Calculations on MoNiRh [Imm2] with DFT-r2SCAN yield an imaginary part of the dielectric constant due to interband transitions at 0.5 eV of 48, an imaginary part of the dielectric constant due to interband transitions at 0.75 eV of 58, an imaginary part of the dielectric constant due to interband transitions at 1 eV of 50, an imaginary part of the dielectric constant due to interband transitions at 1.25 eV of 43, an imaginary part of the dielectric constant due to interband transitions at 1.5 eV of 45 and an imaginary part of the dielectric constant due to interband transitions at 2 eV of 38. With DFT-r2SCAN, we obtain for BaPtGa3 [Cmcm] an imaginary part of the dielectric constant due to interband transitions at 0.5 eV of 88, an imaginary part of the dielectric constant due to interband transitions at 0.75 eV of 57, an imaginary part of the dielectric constant due to interband transitions at 1 eV of 36, an imaginary part of the dielectric constant due to interband transitions at 1.25 eV of 29, an imaginary part of the dielectric constant due to interband transitions at 1.5 eV of 23 and an imaginary part of the dielectric constant due to interband transitions at 2 eV of 15.